When Si on As's site at the Ga core of the 30° Shockley partial in gallium arsenide (GaAs) [F-43m] (Burgers vector 1/6⟨112⟩, line along ⟨110⟩, glide plane (111), core structure: glide set, with its core atoms paired along the line, one defect per 16.0 Å of line) is calculated with dielectric-dependent r2SCAN hybrid on r2SCAN geometries (remark: the same calculation in r2SCAN missed its lab check in Si; only the best place tried, as it's hardly bound or is repelled; includes the potential of a charged line, which depends on the cell), the dislocation binding energy with the Fermi level at the middle of the band gap, positive if attractive, defect charge -1 in the bulk and +1 at the dislocation core is -0.03 eV.
When the gas-phase reaction Ga(tBu)3 → GaH(tBu)2 + Me2C=CH2 is calculated with PBE0-D3(BJ) (remark: the same calculation in ωB97M-V missed its lab check), the single-step barrier height in enthalpy at 298 K is 138.4 kJ/mol and the entropy of activation at 298 K and 1 bar (one step) is 3 J/(mol K).
We ran harmonic transition-state theory on rev-vdW-DF2 on the reaction CHC(C)O* → CCO* + CH* on Mo(110) (remark: this method missed its lab check on barriers) and found that its log10 of the rate constant of the forward reaction in s⁻¹ at 200 °C is 7.9, its log10 of the rate constant of the forward reaction in s⁻¹ at 300 °C is 8.9, its log10 of the rate constant of the forward reaction in s⁻¹ at 400 °C is 9.5 and its log₁₀(k_−1/s⁻¹), reverse step, per site with θ = 1 for each reacting adsorbate, T = 300 °C is 0.8.
When Co at the Ti position in pentatitanium trisilicide (Ti₅Si₃) [P6₃/mcm] (most favorable crystallographically distinct site) is calculated with optB86b-vdW on r2SCAN geometries, the atomic magnetic moment of cobalt is 0.0 μ_B.
When Mo single atom on free-standing 1L h-BN with a four-atom vacancy cluster (one N plus three neighbours) whose 6 rim atoms are substituted by O is calculated with r2SCAN+rVV10 (remark: this method missed its lab check), the binding energy at the most stable site, relative to the free atom (positive = bound) is 0.42 eV, the formation energy at the most stable site, referenced to bulk Mo is 5.58 eV and the energy relative to an adatom on the pristine sheet at its deepest site is -0.17 eV.
When the reaction NH2* + H* → NH3(g) (recombinative desorption) at two neighbouring top atoms (Al-NH2 and Al-H) on otherwise H-covered AlN(0001) (H on three top atoms in four, 1.00 nm² cell) is calculated with r2SCAN+rVV10 (remark: the surface rearranged as it relaxed), the TS bond length of the new N-H bond is 1.41 angstrom, the saddle-point distance R(Al···H) of the bond broken in the reaction is 2.18 angstrom, the saddle-point distance R(Al···N) of the bond broken in the reaction is 1.86 angstrom and the lower bound for the imaginary frequency ν‡ at the saddle point is 1325 cm^-1.
We ran ωB97M-V/SMD//B3LYP-D4 on the hydrolytic cleavage by H₃O⁺(aq) of the Si–O bond in Si(OH)F₂-OH (3 additional explicit water molecules, 1 M etchant, associative mechanism) (remark: this method missed its lab check; in ωB97M-V/SMD it lies below a neighboring minimum, so is no barrier from that side; probably too high, as the hydronium must stay beside the bond) and found that its ΔG of TS2 vs. separated reactants (H transfer, 25 °C) is 53.5 kJ/mol and its ΔG‡ for H transfer via TS3 measured from the separated reactants at 25 °C is 53.9 kJ/mol.
We ran harmonic transition-state theory on rev-vdW-DF2 on dissociation of adsorbed SiBr₂ into SiBr* and Br* on Si-terminated t-MoSi₂(112) (tetragonal) (remark: this method missed its lab check on barriers) and found that its log10 of the rate constant of the forward reaction in s⁻¹ at 200 °C is 10.7, its log10 of the rate constant of the forward reaction in s⁻¹ at 300 °C is 11.0, its log10 of the rate constant of the forward reaction in s⁻¹ at 400 °C is 11.2 and its log10 of the probability of reaction per surface impingement from the gas at 300 °C is 0.0.
When the product complex (PC) for the ligand exchange InF₃(g) + AlCl₃(g) → InClF₂(g) + AlCl₂F(g) (in the singlet electronic state) is calculated with ωB97M-V//ωB97X-D3(BJ) (remark: not checked against measurements), the 298 K enthalpy referenced to the isolated reactants is -295.9 kJ/mol.
When an O atom (bonded to 1 Ga and 2 Zn; 3.98 Å from the defect) at an O vacancy holding one H (charge -1; as H on metal; the missing O was bonded to 1 In and 3 Zn; nearest metals Zn at 1.6 Å, Zn at 1.8 Å, In at 2.0 Å, Zn at 2.1 Å and Zn at 3.5 Å) in amorphous InGaZnO_x (In/Ga/Zn molar ratio 1/1/4) is calculated with DFT-r2SCAN (remark: such values missed their lab check; a learned potential made the glass; it may ionize in a larger cell; metals trap two of the electrons, and in HSE06 such forms are almost never as stable as charge +1), the ¹⁷O QCC (C_Q) is 5.36 MHz and the quadrupole asymmetry parameter η is 0.31.
When As in an interstitial position in zinc-blende boron phosphide [F-43m] is calculated with DD-RSH-CAM (remark: a lower state may be missing; this method missed its lab check), the maximum stable charge state is 1 e and the minimum stable charge q_min is -1 e.
We ran LAK on r2SCAN geometries on an O atom (bonded to 1 Ga and 2 Zn; 2.82 Å from the defect) at an O vacancy holding two H (charge 0; as two H on metals; the missing O was bonded to 2 In, 1 Ga and 1 Zn; nearest metals In at 2.1 Å, In at 2.1 Å, Ga at 2.3 Å, Zn at 2.8 Å and Ga at 3.3 Å) in amorphous InGaZnO_x (In/Ga/Zn molar ratio 3/1/2) (remark: such values missed their lab check; a learned potential made the glass; includes a lasting rearrangement of the glass) and found that its ¹⁷O QCC (C_Q) is -2.90 MHz.
When gaseous Fe(CO)4(NCMe)⁻ (doublet, in loosely held pieces, anion of: (acetonitrile)tetracarbonyliron) is calculated with ωB97X-D3(BJ), the shortest d(Fe–C) is 1.770 angstrom and the Fe-N internuclear distance is 6.518 angstrom.
We ran r2SCAN+rVV10 on a reconstructed, initially bare β-Ga₂O₃(010) surface with 2.9 HCl/nm² adsorbed (1.37 nm² slab cell) and found that its shift of the vacuum level from the unmodified surface, relative to the potential deep in the slab is -0.02 eV.
When the reaction Si-O + H2 → Si-H + H-O of one molecule with one Si-O bond in 7 at.% F-doped silica glass (SiOF) modeled as Si₃₆F₈O₆₈ (lowest value found among bonds of this type) is calculated with r2SCAN on r2SCAN+rVV10 geometries (remark: barely checked against measurements; the glass is a bond-switching model; probably about 0.2 eV too low, to judge by coupled cluster on molecules), the saddle-point energy (isolated molecule + pristine glass taken as zero) is 2.31 eV.
When Al diffusion by exchange with a vacancy in tungsten (W) [Pm-3n] (substitutional on the W site, paired with V_W) is calculated with PBEsol on r2SCAN geometries (remark: the same calculation in r2SCAN missed its lab check on differences between solutes), the diffusion activation energy at the equilibrium vacancy concentration is 6.40 eV and the diffusion activation energy at constant vacancy concentration is 2.65 eV.
We ran scalar-relativistic r2SCAN on a neutral N atom interacting with a neutral Sr atom in vacuum (for the lowest state found, signed by the polarity of the strontium end) and found that its μ at 1 Å separation is 2.55 D, its μ at 1.1 Å separation is 2.92 D, its μ at 1.2 Å separation is 2.87 D, its μ at 1.3 Å separation is 3.37 D, its μ at 1.4 Å separation is 4.06 D and its μ at 1.5 Å separation is 4.91 D.
We ran DFT-r2SCAN on an H atom (neighbours In at 1.82 Å (which has 5 O), In at 1.86 Å (4 O); nearest O at 2.49 and 2.58 Å) at interstitial H (charge -1; as H on metal; nearest metals In at 1.8 Å, In at 1.9 Å, Ga at 3.1 Å, In at 3.2 Å and In at 3.4 Å) in a-InGaO (In:Ga = 3:1) (remark: such values missed their lab check, which had only other elements; a learned potential made the glass; usually not the lowest form at this charge; includes a lasting rearrangement of the glass) and found that its ²H QCC (C_Q) is 0.080 MHz and its quadrupole asymmetry parameter η is 0.12.
We ran DFT-r2SCAN on polar orthorhombic (Pca21) ZrO2 with La on 3.12% of the cation sites, Al on 3.12% of the cation sites and compensating vacancies on 1.56% of the O sites (stress-free, one quasi-random Zr30LaAlO63 cell, uniform polarization reversal with oxygen crossing the cation planes, through Pbcm) (remark: the same calculation in r2SCAN+rVV10 missed its lab check; real films switch at far lower fields) and found that its intrinsic Ec from the steepest slope of the path (forward) is 16.4 MV/cm and its intrinsic coercive field from the maximum slope of the switching path, backward is 13.3 MV/cm.
We ran HSE06 on r2SCAN geometries on interstitial H (charge 0; as H on metal; nearest metals Ga at 1.8 Å, Zn at 2.6 Å, Zn at 2.7 Å, Ga at 2.7 Å and In at 3.1 Å) in amorphous In-Ga-Zn oxide (In:Ga:Zn = 5:1:6) (remark: not checked against measurements; a learned potential made the glass; this form is never the stable one in HSE06) and found that its overall ESR hyperfine broadening from In, Ga and H nuclei (standard deviation σ) is 17.7 mT, its rms width of the whole ESR spectrum from In, Ga and H hyperfine coupling with the dominant nucleus omitted is 7.8 mT and its spin participation ratio (as a fraction of a cell of about 160 atoms) is 0.021.
When a C atom (bonded to 3 H and C) of intact adsorbed butanal on a-HfO₂ (6.7 OH/nm²) (adsorbed at an areal density of 0.84/nm²) is calculated with PBEsol ΔSCF on r2SCAN+rVV10 geometries (remark: its lab check passed, but had no case like this; one small patch, and a learned potential made the glass; a bond of the surface opens), the C 1s core-level binding energy (CLBE, from the surface's pre-adsorption vacuum level, aligned to one measured peak) is 289.63 eV.
When In at the La position neighboring a La-site vacancy in hexagonal lanthanum oxide [P-3m1] (in the lowest-energy configuration along its migration path) is calculated with DFT-r2SCAN (remark: a rival form or path lies close; an unsure charge correction; not checked against measurements), the defect relaxation volume in charge state -3 at EF = E_VBM is 3.6 Å^3 and the relaxation volume in charge state -3 with the Fermi level at the conduction band minimum is 2.7 Å^3.
When a surface Ti atom (bonded to 7 Si, and to N of the adsorbate; 0.2 Å above the adsorbate-free surface's top heavy atom; one of 2 alike) beside reacted Sn(NMe2)4 (split into C2H6NSn (on Si and Ti), 2 × C2H6N (on Ti) and C2H6N (on Si)) on pristine (001) facet of C54-type TiSi₂ (adsorbed at an areal density of 0.64/nm²) is calculated with PBEsol ΔSCF on r2SCAN+rVV10 geometries (remark: its lab check passed, but had no case like this; the thin slab distorts; the surface is metastable, as it has a lower form; other products may be lower), the Ti 2p3/2 BE shift from the substrate signal is 0.75 eV.
When Ga on Zn's site next to N on O's site in InGaZnO4 [P2/m] (Ga and Zn ordered in rows, charge +1, spin 1/2, on the O site with 2 Ga and 2 Zn at a mean 2.03 Å, about Cs symmetry, nucleus: Ga with 4 O at 1.87 to 2.17 Å and 1 N at 1.96 Å, 1.96 Å from the atom with the most spin, mean of 2 alike) is calculated with DD-PBE0 on HSE06 geometries, the ⁶⁹Ga quadrupolar coupling constant CQ is 13.7 MHz and the site spin magnetisation (Voronoi-cell integration) is -0.008 electrons.
When the reaction O-Hf(C5H5)2Cl* + H2O → O-Hf(C5H5)2(OH)* + HCl (co-reactant's ligand exchange; following O-H* + HfCp2Cl2 → O-Hf(C5H5)2Cl* + HCl; the grafted Hf is bonded to one O of the surface) on alpha-cristobalite SiO₂ (101) surface, single silanol coverage 4.9 /nm² (in-plane supercell area 1.63 nm²) is calculated with transition-state theory on ωB97M-V//r2SCAN+rVV10 (remark: r2SCAN+rVV10 missed its lab check on barriers; a higher saddle may lie on the way; the products lie above the transition state), the lg(r/s⁻¹) per free surface site, gas → TS, 1 Torr, 100 °C is -6.0, the lg(r/s⁻¹) per free surface site, gas → TS, 1 Torr, 200 °C is -4.4, the lg(r/s⁻¹) per free surface site, gas → TS, 1 Torr, 300 °C is -3.3, the lg(r/s⁻¹) per free surface site, gas → TS, 1 Torr, 400 °C is -2.6, the log10 k_ads→TS (k in s⁻¹) at 100 °C is -2.5 and the log10 k_ads→TS (k in s⁻¹) at 200 °C is 0.7.
We ran PBEsol on r2SCAN+rVV10 geometries on defective BaTiO₃ in the perovskite structure with 1 O vacancy and 2 Ti-site Ga per 8 f.u. (most favorable arrangement found, cell and ions relaxed, space group P4mm, referred to pseudo-cubic axes a ≤ b ≤ c) (remark: not checked against measurements) and found that its average a-axis dynamical effective charge of gallium is 4.39 e, its bb component of the Born effective charge tensor averaged over Ga sites is 4.39 e, its mean cc component of the Born effective charge tensor of Ga is 2.27 e, its average a-axis dynamical effective charge of oxygen is -3.02 e, its bb component of the Born effective charge tensor averaged over O sites is -3.02 e and its mean cc component of the Born effective charge tensor of O is -2.65 e.
When the dissociative attachment process e + ReO₃H → H⁻ + ReO₃ in the gas phase is calculated with ωB97M-V//ωB97X-D3(BJ) (remark: not checked against measurements), the thermochemical threshold Eth(0 K) is 2.68 eV.
We ran RPBE//rev-vdW-DF2 on the dissociation of SiCl₃N(C(CH₃)(NCH₃))(CH₃)* into Me-amd* and SiCl₃* on the Si-terminated (011) surface of MnP-type RhSi (axes b < a < c) (Me-amd: N,N'-dimethylacetamidinate) (remark: a lower, chelated state may have been missed; a lower path, on which other bonds change too, may exist; only an estimate, as no saddle converged; the reactant is unbound in this method, so this means little) and found that its reaction barrier measured from the adsorbed reactant is 1.67 eV.
We ran transition-state theory on HSE06-D3(BJ)//r2SCAN+rVV10 with a ωB97M-V cluster correction on the reaction GaCH3(g) + H* → GaH(CH3)* (insertion in a surface bond) at a surface Ge atom next to Si on H-covered Si(001)-2×1 (2.36 nm² cell) (remark: not checked against measurements) and found that its log10 surface reaction rate constant (s⁻¹, from the adsorbed state, 800 °C) is 6.7 and its log10 surface reaction rate constant (s⁻¹, from the adsorbed state, 1000 °C) is 7.6.
When an O atom (bonded to 1 In and 3 Zn at 1.92 to 2.31 Å) in amorphous In-Ga-Zn oxide (In:Ga:Zn = 4:2:3) (defect-free, quenched sample 1) is calculated with HSE06 on r2SCAN geometries (remark: such values missed their lab check; a learned potential made the glass), the ¹⁷O QCC (C_Q) is -1.77 MHz.
We ran HSE06 ΔSCF on r2SCAN+rVV10 geometries on an F atom (bonded to C; one of 2 alike) of intact adsorbed CF2 on bare Si(100), with buckled dimers (p(2×2)) (coverage 0.85 per nm²) and found that its F 1s core-level binding energy (CLBE, from the surface's pre-adsorption vacuum level, aligned to one measured peak) is 691.07 eV.
When an O interstitial in corundum (alumina) (charge +1, spin 1/2, about C1 symmetry, nucleus: O with 4 Al at 1.88 to 1.94 Å, 2.3 Å from the atom with the most spin) is calculated with DD-PBE0 on HSE06 geometries, the a_iso(¹⁷O) is -7.56 MHz, the ¹⁷O anisotropic HFCC A_aniso (A∥ = A_iso + 2A_aniso) is -5.93 MHz, the ¹⁷O nuclear quadrupole coupling e²Qq/h is -2.75 MHz and the site spin magnetisation (Voronoi-cell integration) is 0.029 electrons.